Simulation summary

We ran DD-PBE0 on HSE06 geometries on interstitial H next to a single vacancy in diamond-cubic Ge (Fd-3m) (at the measured lattice, charge -2, spin 1/2, about Cs symmetry, nucleus: Ge with 4 Ge at 2.45 to 2.46 Å, 4.27 Å from the atom with the most spin, mean of 2 alike) (remark: probably depends on the cell's size; sensitive to the k-mesh; the isotropic part lacks core polarization) and found that its isotropic ⁷³Ge hyperfine constant is -3.60 MHz and its uniaxial part (A∥ − A_iso)/2 of the Ge-73 hyperfine tensor is -1.18 MHz.